| Formula | Symmetry | Theory | Reflectivity (450 nm) [%] | Reflectivity (550 nm) [%] | Reflectivity (633 nm) [%] | Reflectivity (650 nm) [%] |
|---|---|---|---|---|---|---|
| orthorhombic PtRu2Sc8 | Imm2 | r2SCAN meta-GGA | 46 | 48 | 51 | 51 |
| LaYPt | P4/nmm | r2SCAN meta-GGA | 41 | 55 | 57 | 57 |
| orthorhombic AlLa2Pd2 | Immm | r2SCAN meta-GGA | 42 | 56 | 62 | 62 |
| SnIrO4 | Cmmm | r2SCAN meta-GGA | 21 | 18 | 14 | 13 |
| cubic Ni4ZnZr | F-43m | r2SCAN meta-GGA | 50 | 53 | 63 | 63 |
| Pd2Pt4In2B | I4/mmm | r2SCAN meta-GGA | 56 | 61 | 65 | 65 |
| orthorhombic BaNiZn4 | Immm | r2SCAN meta-GGA | 52 | 56 | 60 | 60 |
| rhombohedral Al2Ir3Ti2 | R-3m | r2SCAN meta-GGA | 49 | 47 | 49 | 49 |
| tetragonal InPdPt6 | P4/mmm | r2SCAN meta-GGA | 62 | 68 | 70 | 71 |
| tetragonal Co2MgZr2 | P4/mbm | r2SCAN meta-GGA | 51 | 54 | 55 | 55 |
| tetragonal Ag8Zn | I4/mmm | r2SCAN meta-GGA | 91 | 95 | 96 | 96 |
| orthorhombic Rh2SiSr | Pmmn | r2SCAN meta-GGA | 44 | 49 | 56 | 56 |
| cubic In2NSr6 | Fm-3m | r2SCAN meta-GGA | 39 | 41 | 48 | 49 |
| monoclinic AuSe4Te | C2/m | r2SCAN+rVV10 | 56 | 52 | 47 | 47 |
| orthorhombic Al4MgRh | Pmma | r2SCAN meta-GGA | 67 | 63 | 61 | 61 |
| trigonal GaInLa2Pd4 | P-3m1 | r2SCAN meta-GGA | 37 | 35 | 52 | 56 |
| orthorhombic magnesium silver antimonide (MgAgSb) | Pnma | r2SCAN meta-GGA | 55 | 53 | 52 | 51 |
| cubic Fe5Mg | F-43m | r2SCAN meta-GGA | 54 | 56 | 55 | 54 |
| orthorhombic CaRu4Si2 | Cmmm | r2SCAN meta-GGA | 66 | 62 | 61 | 61 |
| orthorhombic AuBiMg4 | Pmc21 | r2SCAN meta-GGA | 64 | 63 | 58 | 59 |
| orthorhombic Ag2GeSrTe4 | I222 | r2SCAN+rVV10 | 34 | 38 | 34 | 34 |
| tetragonal InIrZr2 | P4/mmm | r2SCAN meta-GGA | 50 | 51 | 52 | 53 |
| rhombohedral Au6BaMg12 | R-3m | r2SCAN meta-GGA | 72 | 75 | 73 | 73 |
| monoclinic gallium bismuthide (GaBi) | C2/m | r2SCAN+rVV10 | 79 | 85 | 85 | 85 |